DFT results

compound; system; functional; remark; result
thermal ALD, film: Al3Ta, starting surface: Al3Ta(110), Al-terminated, pulse sequence: TaBr5, Al(CH3)3; doses: 10 Pa for 2 s then 100 Pa for 10 s, with 5 s purges; a mean-field microkinetic model on optB88-vdW//rev-vdW-DF2 (worse than guessing on published processes); "this model missed its lab check; saturation is unsure, as dense layers rebuild the surface; the cycles deposit an excess of the co-reactant's metal, with solid C favoured; the co-reactant alone keeps depositing its own metal; not yet steady"; "net growth per cycle of aluminum at a deposition temperature of 400 °C 1.5 atoms/nm²; net growth per cycle of tantalum at a deposition temperature of 400 °C 0.010 atoms/nm²"
thermal ALD of Al3Sc on Al/Sc-terminated Al3Sc(111) from ScCp3, then Al(N(CH3)2)3, then H2; doses: 10 Pa for 2 s then 100 Pa for 10 s then 100 Pa for 10 s, with 5 s purges; a mean-field microkinetic model on rev-vdW-DF2 (worse than guessing on published processes); "this model missed its lab check; the precursor already loosens a ligand as it lands; the model has no sink for the precursor's carbon, so any that stays limits growth; saturation is unsure, as dense layers rebuild the surface; no growth of Al3Sc, with solid ScN favoured; that may be false, as this functional puts deposition too far uphill; not yet steady"; "net growth per cycle of aluminum at a deposition temperature of 300 °C 0.00 atoms/nm²; net growth per cycle of scandium at a deposition temperature of 300 °C 0.032 atoms/nm²"
thermal ALD of RuAl on Al-terminated RuAl(100) from Ru(acac)2(CO)2, then Al(CH3)3; doses: 10 Pa for 2 s then 100 Pa for 10 s, with 5 s purges, acac: acetylacetonate; a mean-field microkinetic model on optB88-vdW//rev-vdW-DF2 (worse than guessing on published processes); "this model missed its lab check; the model has no sink for the precursor's carbon, so any that stays limits growth; saturation is unsure, as dense layers rebuild the surface; the cycles deposit an excess of the co-reactant's metal, with solid Al2O3 favoured; the co-reactant alone keeps depositing its own metal; not yet steady"; "net growth per cycle of aluminum at a deposition temperature of 400 °C 2.8 atoms/nm²; net growth per cycle of ruthenium at a deposition temperature of 400 °C 0.034 atoms/nm²"
thermal ALD of CuAl2 on Al-terminated θ-CuAl2(001) from [CuCl]3, then AlH3(N(CH3)3); doses: 10 Pa for 2 s then 100 Pa for 10 s, with 5 s purges; a mean-field microkinetic model on r2SCAN+rVV10//rev-vdW-DF2 (worse than guessing on published processes); "this model missed its lab check; growth from the precursor alone may be false; some by-products' volatility is assumed; saturation is unsure, as dense layers rebuild the surface; unlimited, CVD-like growth from an endless supply of gas, off the film's composition; the amount may depend on the film's assumed reach; the co-reactant alone keeps depositing its own metal"; "net growth per cycle of aluminum at a deposition temperature of 200 °C 230000 atoms/nm²; net growth per cycle of copper at a deposition temperature of 200 °C 72 atoms/nm²"
thermal ALD of NiAl on Al/Ni-terminated NiAl(110) from Ni(tmeda)Cl2, then AlI3, then H2; doses: 10 Pa for 2 s then 100 Pa for 10 s then 100 Pa for 10 s, with 5 s purges, tmeda: tetramethylethylenediamine; a mean-field microkinetic model on rev-vdW-DF2 (worse than guessing on published processes); "this model missed its lab check; the model has no sink for the precursor's carbon, so any that stays limits growth; no growth of NiAl; that may be false, as this functional puts deposition too far uphill; not yet steady"; "net growth per cycle of aluminum at a deposition temperature of 100 °C 0.00 atoms/nm²; net growth per cycle of nickel at a deposition temperature of 100 °C 0.010 atoms/nm²"
thermal ALD of TiAl on Al-terminated γ-TiAl(110) from TiF4, then Al(N(CH3)2)3, then H2; doses: 10 Pa for 2 s then 100 Pa for 10 s then 100 Pa for 10 s, with 5 s purges; a mean-field microkinetic model on rev-vdW-DF2 (worse than guessing on published processes); "this model missed its lab check; saturation is unsure, as dense layers rebuild the surface; no growth of TiAl, with solid TiC favoured; that may be false, as this functional puts deposition too far uphill; not yet steady"; "net growth per cycle of aluminum at a deposition temperature of 200 °C 0.0073 atoms/nm²; net growth per cycle of titanium at a deposition temperature of 200 °C 0.022 atoms/nm²"
thermal ALD of RhAl on Al/Rh-terminated RhAl(110) from [RhCl(PF3)2]2, then AlH(CH3)2; doses: 10 Pa for 2 s then 100 Pa for 10 s, with 5 s purges; a mean-field microkinetic model on r2SCAN+rVV10//rev-vdW-DF2 (worse than guessing on published processes); "this model missed its lab check; growth from the precursor alone may be false; self-limited growth, off the film's composition"; "net growth per cycle of aluminum at a deposition temperature of 200 °C 1.0 atoms/nm²; net growth per cycle of rhodium at a deposition temperature of 200 °C 24 atoms/nm²"
thermal ABC-type ALD of CoAl (A = CoCl2, B = Al(CH3)2Cl, C = H2) on Al/Co-terminated CoAl(110); doses: 10 Pa for 2 s then 100 Pa for 10 s then 100 Pa for 10 s, with 5 s purges; a mean-field microkinetic model on r2SCAN+rVV10//rev-vdW-DF2 (worse than guessing on published processes); "this model missed its lab check; growth from the precursor alone may be false; the slab's lower magnetic state isn't used; self-limited growth, off the film's composition"; "net growth per cycle of aluminum at a deposition temperature of 100 °C 0.00 atoms/nm²; net growth per cycle of cobalt at a deposition temperature of 100 °C 6.6 atoms/nm²; net growth per cycle of aluminum at a deposition temperature of 200 °C 2.6 atoms/nm²; net growth per cycle of cobalt at a deposition temperature of 200 °C 8.9 atoms/nm²; net growth per cycle of aluminum at a deposition temperature of 300 °C 3.0 atoms/nm²; net growth per cycle of cobalt at a deposition temperature of 300 °C 14 atoms/nm²"